HSE06 hybrid DFT gives a H monovacancy in monoclinic P2N6H10S [P2_1/c] (atomic position 4e: 0.47, 0.23, 0.7) a transition level ε(+/-) measured from the VBM of 1.59 eV and a transition level ε(+/-) measured down from the CBM of 4.06 eV.

PBE0 gives substitutional Sr on the Hf site in ferroelectric orthorhombic HfO2 (remark: the host may rearrange around Sr_Hf(+1)) a transition level ε(+/0) measured from the VBM of 1.09 eV.

r²SCAN+rVV10 with HSE06 band edges gives substitutional Cl on the S site in orthorhombic SiS2 a transition level ε(+/0) measured from the VBM of 2.00 eV, a transition level ε(+/0) measured down from the CBM of 1.84 eV, a transition level ε(0/-) measured from the VBM of 2.89 eV and a transition level ε(0/-) measured down from the CBM of 0.95 eV.

r²SCAN+rVV10 with HSE06 band edges predicts that substitutional vanadium on the Zr site in tetragonal Ba2ZrS4 [I4/mmm] (remark: The perfect crystal gains by a distortion that a defect or a carrier set off in another calculation, so it is probably unstable at 0 K, and these numbers are for the undistorted form) has a transition level ε(+/0) measured from the VBM of 0.62 eV, a transition level ε(+/0) measured down from the CBM of 0.74 eV, a transition level ε(0/-) measured from the VBM of 1.03 eV and a transition level ε(0/-) measured down from the CBM of 0.32 eV.